First-principles data

orthorhombic MoRe$_{3}$Al$_{2}$B$_{4}$ in #38 | r2SCAN | density: 11.71 g/cm³ | energy above competing phases: 105 meV/atom | cohesive energy: 6.35 eV/atom | states at Fermi level: 0.23 per eV per atom
Sr3Ru(CN)4 in P1 | r2SCAN+rVV10 | density: 3.79 g/cm³ | energy above competing phases: 110 meV/atom | cohesive energy: 5.83 eV/atom
KBaNb2O6 in Fm-3m, #225 | r2SCAN | density: 5.73 g/cm³ | energy above competing phases: -3 meV/atom | cohesive energy: 6.26 eV/atom | states at Fermi level: 0.19 per eV per atom
cubic LuPd$_{2}$Sn in #225 | r2SCAN | density: 11.32 g/cm³ | energy above competing phases: -40 meV/atom | states at Fermi level: 0.40 per eV per atom
monoclinic BiSb$_{3}$O$_{6}$ in #8 | rev-vdW-DF2 | density: 6.17 g/cm³
monoclinic magnesium azide (Mg(N$_{3}$)$_{2}$) in #12 | r2SCAN+rVV10 | density: 2.04 g/cm³ | cohesive energy: 4.33 eV/atom
tetragonal Zr$_{3}$In$_{4}$ in #127 | r2SCAN | density: 7.31 g/cm³ | energy above competing phases: 183 meV/atom | cohesive energy: 4.05 eV/atom | states at Fermi level: 0.79 per eV per atom
tetragonal RbNbBr$_{6}$ in #82 | r2SCAN+rVV10 | density: 3.95 g/cm³ | cohesive energy: 3.33 eV/atom
Rb4BaSrAg2 in P3m1 | r2SCAN | density: 2.54 g/cm³ | energy above competing phases: 42 meV/atom | cohesive energy: 1.67 eV/atom | states at Fermi level: 0.66 per eV per atom
orthorhombic KSmHf$_{2}$O$_{6}$ in #26, spin-unpolarized | r2SCAN | density: 8.00 g/cm³
monoclinic Cu$_{4}$Mg$_{3}$Ta$_{2}$O$_{10}$ in #12 | r2SCAN | density: 6.01 g/cm³ | energy above competing phases: 61 meV/atom | cohesive energy: 5.63 eV/atom
tetragonal CdGaAlTe$_{4}$ in #82 | r2SCAN+rVV10 | density: 5.36 g/cm³ | cohesive energy: 3.07 eV/atom
LiHg2AlCl6 in P1, #1 | PBEsol | density: 4.01 g/cm³
tetragonal KNaLi$_{12}$S$_{7}$ in #129 | r2SCAN+rVV10 | density: 1.79 g/cm³ | energy above competing phases: 5 meV/atom | cohesive energy: 3.53 eV/atom
tetragonal LiBeP in #129 | r2SCAN+rVV10 | density: 2.01 g/cm³ | energy above competing phases: -127 meV/atom | cohesive energy: 3.68 eV/atom [lab value: density 1.98 g/cm³ (anti-PbFCl type)]
trigonal GePH in #156 | r2SCAN+rVV10 | density: 3.12 g/cm³ | energy above competing phases: 85 meV/atom | cohesive energy: 3.25 eV/atom